FeCoSi [Pnma], Ga substituting for Si, 25% Ga by SCAN+rVV10 -> density of states within about 0.4 eV of the Fermi level 0.626 states/eV per atom, spin polarisation near the Fermi level -43.10 %, net spin moment of the cell 12.7 μB, largest spin moment on one atom 2.629 μB
Ti2NbRu6Al3 [C2/m], neutral Al vacancy defect (site 2 of 2), 24-atom supercell by HSE06 -> density of states within about 0.4 eV of the Fermi level 0.569 states/eV per atom
Ge2Si2C [Cm], neutral C vacancy (site 1 of 2), 50-atom cell by GFN1-xTB (tight binding) -> density of states within about 0.4 eV of the Fermi level 0.184 states/eV per atom
WC-type zirconium monotelluride, Na at the Zr position, x_Na = 4.17% by r2SCAN -> density of states within about 0.4 eV of the Fermi level 0.342 states/eV per atom
TiNb2Mo5 [I4/mmm] by LDA (VWN) -> density of states within about 0.4 eV of the Fermi level 0.812 states/eV per atom
TaMo3Ge4Si4 [Pm], neutral interstitial C atom, 24-atom supercell by TM -> density of states within about 0.4 eV of the Fermi level 0.174 states/eV per atom
UCo2Si2 [Fmmm] by r2SCAN -> density of states within about 0.4 eV of the Fermi level 0.669 states/eV per atom, spin polarisation near the Fermi level 17.01 %, largest spin moment on one atom 2.105 μB
hexagonal hafnium diboride, Ni at the Hf position, 1/8 substitution by HSE06 -> density of states within about 0.4 eV of the Fermi level 0.143 states/eV per atom
Y2Pd4GaSn3 [P-4m2], neutral Pd vacancy (site 3 of 3), 30-atom cell by r2SCAN -> density of states within about 0.4 eV of the Fermi level 0.506 states/eV per atom
Ta6W [C2/m] by r2SCAN -> density of states within about 0.4 eV of the Fermi level 1.099 states/eV per atom
CoAu2Ga2 [P3m1] by BEEF-vdW -> density of states within about 0.4 eV of the Fermi level 0.691 states/eV per atom, spin polarisation near the Fermi level -40.35 %, largest spin moment on one atom 0.961 μB
Zr6Sn2O [P4/mnc], Hf at the Zr position (13-fold site), 1/24 substitution by HISS -> density of states within about 0.4 eV of the Fermi level 0.455 states/eV per atom